First-principles data

G0W0@r2SCAN predicts that InGaTeO6 in P42nm has a computed excess of the least direct gap over the band gap by G0W0, before the exciton of 0.00 eV.